First-principles data

formula; space group; theory; frequency of the strongest IR mode [cm⁻¹]; band strength A of the most intense IR absorption [km/mol]; total infrared intensity [km/mol]; highest polar LO phonon frequency [cm⁻¹]
Cu3 P1 S1 Se3; Cm; r2SCAN; 408; 433; 1225; 422
BaMg3(CO3)4; R32; r2SCAN; 1407; 5852; 14493; 1631